{"formula": "Pd6AuPt", "sg": "P4/mmm", "xc": "PET-MAD-S 1.6 (machine-learned potential)", "remark": "without LO-TO splitting", "highest zone-center phonon frequency [cm-1]": 208}
{"formula": "CsAlAsH", "sg": "P3m1", "case": "+1.6% (0001) biaxial strain", "xc": "DD-r2SCANH", "calculated smallest direct gap [eV]": 2.953}
{"formula": "Ag3NO4", "sg": "P-43m", "xc": "AM05", "bulk modulus [GPa]": 93}
{"formula": "NiRhPdGa", "sg": "F-43m", "case": "-2% (001) biaxial strain", "xc": "PBEsol", "orbital moment of the most magnetic element [μB]": 0.078, "energy relative to the unstrained cell [meV/atom]": 2.369, "mean in-plane stress, positive in tension [GPa]": -1.076}
{"formula": "FeSi2", "sg": "Cmce", "case": "at 6 GPa", "observed": "FeSi2 (β, Cmce) at ambient pressure: smallest direct gap = 0.89 eV (85 K, optical measurements)", "xc": "PBEsol", "calculated smallest direct gap [eV]": 0.869}
{"formula": "C10H14N4NiO10", "sg": "P-1", "case": "at a pressure of 6 GPa", "xc": "HLE17", "largest spin moment on one atom [μB]": 1.606}
{"formula": "Ti6O", "sg": "P-31m", "case": "-3.6% biaxial strain in the (11-20) plane, other dimensions held", "xc": "PET-MAD-S 1.6 (machine-learned potential)", "energy relative to the unstrained cell [meV/atom]": 38.24, "mean in-plane stress, positive in tension [GPa]": -11.82}
{"formula": "Mn2InGa", "sg": "P4/mmm", "xc": "r²SCAN", "density of states within about 0.2 eV of the Fermi level [states/eV per atom]": 0.586, "mean Fermi velocity [10⁵ m/s]": 4.837, "spin polarisation near the Fermi level [%]": -42.64, "largest spin moment on one atom [μB]": 3.569}
{"formula": "K3Li2Nb5O15", "sg": "P4/mbm", "case": "+3% biaxial strain in the (110) plane", "xc": "HSE06", "mean electron effective mass [m_e]": 0.53}
{"formula": "MgVF5", "sg": "C2/c", "xc": "r²SCAN", "net magnetic moment [μB/atom]": 0.29}
{"formula": "SC16 aluminum arsenide", "case": "in the unit cell of GaAs", "observed": "unstrained AlAs (F-43m): longitudinal speed of sound = 5.7 km/s (approximate, derived from GaAs/AlAs superlattice line frequencies with elastic model, along growth axis, Raman folded acoustic phonons); unstrained AlAs (sphalerite, F-43m): Debye temperature = 417 K", "xc": "GFN1-xTB (tight binding)", "longitudinal speed of sound in a polycrystal [km/s]": 4.254, "transverse speed of sound in a polycrystal [km/s]": 2.705, "elastic Debye temperature [K]": 315.6}
{"formula": "Hf5Mn4Co", "sg": "P4/mmm", "xc": "PBEsol+DMFT", "calculated band gap [eV]": 0.00}
{"formula": "Ta2CrRu", "sg": "Fm-3m", "xc": "r2SCAN+SOC", "calculated band gap [eV]": 0.00}
{"formula": "SrRuFeO6", "sg": "P-31c", "case": "-1.5% biaxial strain in the (0001) plane", "xc": "PBEsol", "remark": "doubtful", "volume [Å³/atom]": 12.6}
{"formula": "Ba5SrLa2Cd8", "sg": "I4/mmm", "xc": "PET-MAD-S 1.6 (machine-learned potential)", "volume [Å³/atom]": 34.7}
{"formula": "Au2HgSnS2Te2", "sg": "Fmm2", "xc": "PBEsol+D3(BJ)", "volume [Å³/atom]": 27.0}
{"formula": "Hf5Co", "sg": "Cmmm", "xc": "MACE-MPA-0 (machine-learned potential)", "remark": "without LO-TO splitting", "highest zone-center phonon frequency [cm-1]": 139}
{"formula": "C14H24N2NiO15P4", "sg": "C2/c", "case": "at a pressure of 2 GPa", "xc": "LDA+U", "net magnetic moment [μB/atom]": 0.03}
{"formula": "GdAgOS", "sg": "P4/nmm", "xc": "PBEsol+U+SOC", "mean electron effective mass [m_e]": 0.24}
{"formula": "rock-salt yttrium monoselenide", "xc": "r²SCAN", "density of states within about 0.2 eV of the Fermi level [states/eV per atom]": 0.484, "mean Fermi velocity [10⁵ m/s]": 8.772}
{"formula": "thallium lead iodide", "sg": "Pnma", "xc": "PBEsol", "mean electron effective mass [m_e]": 0.29}
{"formula": "TiZnIn", "sg": "P63/mmc", "xc": "MACE-MPA-0 (machine-learned potential)", "lowest optical phonon at the zone centre (negative if imaginary) [cm⁻¹]": 48.12}
{"formula": "LiC2S2", "sg": "C2/m", "xc": "r²SCAN", "calculated band gap [eV]": 1.24}
{"formula": "Cu6BiSbSe8", "sg": "Amm2", "case": "+3.6% (001) biaxial strain, out-of-plane dimension fixed", "xc": "PET-MAD-S 1.6 (machine-learned potential)", "energy relative to the unstrained cell [meV/atom]": 21.64, "mean in-plane stress, positive in tension [GPa]": 3.784}